SrCuAl3 (Fmm2) by HSE06 -> computed band gap 0.00 eV
monoclinic Sr$_{3}$Al$_{2}$As$_{3}$P (C2, no. 5), under uniaxial strain of +1.2% in the [100] direction by r2SCANh -> computed band gap 2.01 eV
tetragonal AgAlSnTe$_{4}$ (I$\bar{4}$, no. 82) by DD-RSH-CAM -> computed band gap 1.42 eV
monoclinic Sr$_{2}$IrZn (Cm, no. 8) by PBEsol -> computed band gap 0.00 eV
rhombohedral SrAgZnGa (R3m, no. 160) by HISS -> computed band gap 0.00 eV
monoclinic ordered MgTe$_{0.5}$S$_{0.5}$ (Pm, no. 6) by HSE06 -> computed band gap 2.93 eV
trigonal BaLaAg$_{2}$Zn$_{2}$ (P$\bar{3}$m1, no. 164) by BLYP -> computed band gap 0.00 eV
CdN6 (C2), -1.2% uniaxial strain along [100] by HSE06 -> computed band gap 3.48 eV
orthorhombic In$_{3}$BAl$_{2}$Sb$_{6}$ (Pmm2, no. 25) by HISS -> computed band gap 0.71 eV
monoclinic NaLa$_{2}$CsTe$_{4}$ (P2/m, no. 10) by evGW@r2SCAN -> computed band gap 2.80 eV
rhombohedral MgP$_{3}$ (R$\bar{3}$m, no. 166), at the lattice parameters of AlP$_{3}$ by HSEsol -> computed band gap 0.00 eV
trigonal ordered GaP$_{0.5}$As$_{0.5}$ (P3m1, no. 156) by WC -> computed band gap 0.75 eV [lab value: GaP0.5As0.5 (alloy, F-43m): band gap = 2.05 eV]
tetragonal TaNO (I4$_{1}$md, no. 109), biaxially strained by -1.5% in the (001) plane by B3LYP -> computed band gap 2.68 eV [lab value: unstrained TaNO (P21/c): band gap = 2.5 eV (approximate value)]
monoclinic Ba$_{2}$Bi$_{2}$O$_{2}$S$_{3}$ (C2/m, no. 12), biaxially strained by -2.25% in the (100) plane by HSE06 -> computed band gap 2.36 eV
tetragonal MgHfZn (I4mm, no. 107) by HSE06 -> computed band gap 0.00 eV
YCoSi (P4/nmm) by HSE06 (remark: doubtful: it relaxed to a cell whose proportions differ from the given one's by over 8%) -> computed band gap 0.00 eV
Hf2ZrTi3N6 (C2/m), +1.6% uniaxial strain along [100] by PBEsol -> computed band gap 0.00 eV
tetragonal AgSc$_{2}$AsSe$_{2}$ (I$\bar{4}$m2, no. 119) by HSE06 -> computed band gap 1.93 eV
orthorhombic WZnAl$_{2}$ (Fmmm, no. 69) by HSE06 -> computed band gap 0.00 eV
SrBi2O4 (C2/m) by HSE06+D3(BJ) -> computed band gap 3.77 eV
monoclinic Ga$_{3}$AlP$_{3}$As (Cm, no. 8) by r2SCAN -> computed band gap 1.74 eV
rhombohedral CoAuAg$_{2}$ (R3m, no. 160) by HSE06 -> computed band gap 0.00 eV
monoclinic GaIn$_{2}$SbTe$_{6}$ (Pm, no. 6) by HSE06 -> computed band gap 0.00 eV
tetragonal YMnSi (P4/nmm, no. 129), at the lattice parameters of LaMnSi by vdW-DF-cx -> computed band gap 0.00 eV